r²SCAN+D3(BJ)-ATM predicts that ordered Ba₀.₂₅Sr₀.₇₅PtTe (C2/m) (-1% uniaxial strain parallel to [010]) has a total energy per atom referenced to zero strain of 0.689 meV atom⁻¹ and a uniaxial normal stress (compression negative) of -0.867 GPa.
PET-OMat-S (machine-learned potential) predicts that ordered MgSe₀.₁₂₅Te₀.₈₇₅ (Fmm2) (biaxial ε∥ = -0.75%, (100) plane) has a total energy per atom referenced to zero strain of 0.657 meV atom⁻¹ and a half-trace of the in-plane stress tensor (compression negative) of -0.420 GPa.
r2SCAN predicts that Al₃B₂Sb₅ (I4̄m2) (biaxial ε∥ = -3%, (001) plane) has a total energy per atom referenced to zero strain of 17.52 meV atom⁻¹ and a half-trace of the in-plane stress tensor (compression negative) of -3.955 GPa.
PET-OMat-S+D3(BJ) (machine-learned potential) gives double perovskite La₂FeCoO₆ (R3̄) (-2.25% uniaxial strain parallel to [0001]) a total energy per atom referenced to zero strain of 4.413 meV atom⁻¹ and a uniaxial normal stress (compression negative) of -5.523 GPa.
HSE06 predicts that α2-Ti₃Al (biaxial ε∥ = -2.4%, (101̄0) plane) has a total energy per atom referenced to zero strain of 13.73 meV atom⁻¹ and a half-trace of the in-plane stress tensor (compression negative) of -6.130 GPa.
PBEsol predicts that Zr₂Ti₄GeAs₂ (Amm2) (biaxial ε∥ = +3%, (001) plane) has a total energy per atom referenced to zero strain of 17.92 meV atom⁻¹ and a half-trace of the in-plane stress tensor (compression negative) of 5.805 GPa.
PBEsol predicts that ordered Hg₀.₂Zn₀.₈S₀.₆Se₀.₄ (Imm2) (biaxial ε∥ = -2.4%, (100) plane) has a total energy per atom referenced to zero strain of 9.816 meV atom⁻¹ and a half-trace of the in-plane stress tensor (compression negative) of -2.934 GPa.
PBEsol predicts that TlCu₃Se₂ (C2/m) (biaxial ε∥ = +1.5%, (001) plane) has a total energy per atom referenced to zero strain of 1.741 meV atom⁻¹ and a half-trace of the in-plane stress tensor (compression negative) of 0.970 GPa.
MACE-MPA-0 (machine-learned potential) predicts that MgLaPtIn₃ (Pmma) (biaxial ε∥ = -1.5%, (001) plane) has a total energy per atom referenced to zero strain of 3.763 meV atom⁻¹ and a half-trace of the in-plane stress tensor (compression negative) of -1.730 GPa.
r2SCAN gives an ultrathin sheet of TiS₂ (both in-plane lattice constants changed by +1%) a total energy per atom referenced to zero strain of 1.736 meV atom⁻¹ and an average in-plane stress (tensile positive) of 1.005 N/m.
MACE-MPA-0 (machine-learned potential) predicts that Sr₂CaRuO₆ (I4/m) (biaxial ε∥ = -2.4%, (001) plane) has a total energy per atom referenced to zero strain of 10.23 meV atom⁻¹ and a half-trace of the in-plane stress tensor (compression negative) of -4.914 GPa.
PET-MAD-S 1.6 (machine-learned potential) predicts that ordered Sc₂Al₀.₅In₀.₅Si₂ (P4/m) ([110], [001] shear strain component = +6.75%) has a total energy per atom referenced to zero strain of 17.43 meV atom⁻¹ and a tangential stress of 4.633 GPa.
r2SCAN gives ordered Mn₈Sn₀.₅Ge₀.₅ (C2/m) (+1.2% uniaxial strain parallel to [010]) a total energy per atom referenced to zero strain of 1.190 meV atom⁻¹ and a uniaxial normal stress (compression negative) of 2.954 GPa.
MACE-MPA-0+D3(BJ) (machine-learned potential) gives Sn4TeS7 (P3m1) (+1.5% biaxial strain in the (0001) plane) a total energy per atom referenced to zero strain of 4.723 meV atom⁻¹ and a half-trace of the in-plane stress tensor (compression negative) of 2.066 GPa.
SevenNet-l3i5 (machine-learned potential) gives Cd₆S₂SeTe₃ (P3m1) (+2% strain along [0001], no Poisson relaxation) a total energy per atom referenced to zero strain of 2.662 meV atom⁻¹ and a uniaxial normal stress (compression negative) of 1.336 GPa.
Stillinger-Weber (force field) gives CdSe (P4₂/mnm) (biaxial ε∥ = +1.5%, (100) plane) a total energy per atom referenced to zero strain of 3.360 meV atom⁻¹ and a half-trace of the in-plane stress tensor (compression negative) of 1.195 GPa.